Simulation summary

Formula; Case; Theory; Remark; O 1s XPS binding energy shift (initial-state approximation) referenced to the mean of all O sites in the defect-free film [eV]; Initial-state O 1s core-level shift (CLS) from the same atom's binding energy in the pristine structure [eV]
InGaZnO4 in the amorphous state; "O atom (bonded to 2 In and 1 Ga; 2.67 Å from the defect) at an O vacancy (charge +2; the missing O was bonded to 1 In and 3 Zn; nearest metals Zn at 2.2 Å, In at 2.2 Å, Zn at 2.4 Å, Zn at 2.5 Å and Zn at 3.3 Å)"; r²SCAN; "not checked against measurements; a learned potential made the glass; without the cell's charged background, about 0.2 eV higher per unit of positive charge; with the core hole its sign may differ"; 0.27; 0.41